First-principles data

r2SCAN gives Zr3Rh4Si4 (Immm, #71) a formation energy of -1.10 eV atom⁻¹.
r2SCAN gives Ag6GeO4(SO4) (I41/amd, #141) a ratio of bulk modulus to shear modulus of 3.77, a longitudinal speed of sound of 4.07 km/s, a v_t of 1.80 km/s, an average sound velocity of 2.03 km/s, a Debye temperature of 251 K and a minimum phonon thermal conductivity of 0.74 W/mK.